First-principles data

Compound; Symmetry; Case; Theory; Remark; Result
Zn3Ni3Si; R-3m, no. 166; -; DFT-HSE06; doubtful; electronic density of states near the Fermi level (within about 0.2 eV) 0.325 states/eV per atom
Ga7P3As3Sb; R3m, no. 160; +2.4% uniaxial strain along [0001], other dimensions held; DFT-PBEsol; -; "energy relative to the unstrained structure 5.630 meV per atom; σ (uniaxial, tension positive) 3.296 GPa"